Simulation summary

Nb₂VN₃ in C2/m, +3% biaxial strain in the (001) plane | PET-OMat-S (machine-learned potential) | E_strain 29.49 meV/atom | average in-plane normal stress (+ tensile, − compressive) 14.75 GPa